Calculated properties

At the rev-vdW-DF2 level, cyclo-C(CC)CHCHCCHCH_ads at the Ru(10-11) surface shows a net Bader charge on the adsorbate of -1.28 e, a work function change on adsorption (one adsorbate per 0.93 nm²) of -0.67 eV and a highest harmonic wavenumber of the adsorbate of 3076 cm-1.
According to r2SCAN+rVV10, HCl adsorbed on Mo(110), with half a layer of O in threefold hollows (2×1) (coverage 0.89 per nm², intact) (remark: at best metastable, as a reacted form is lower in r2SCAN+rVV10) has a net Bader charge on the adsorbate of 0.03 e and a work function change on adsorption of -0.22 eV.
At the r2SCAN+rVV10 level, InMe2(OiPr) adsorbed on α-cristobalite SiO2(101) with 4.9 single silanols per nm² (coverage 0.61 per nm², intact) (remark: at best metastable, as a reacted form is lower in r2SCAN+rVV10) shows a net Bader charge on the adsorbate of 0.09 e and a vacuum level shift on adsorption of -0.50 eV.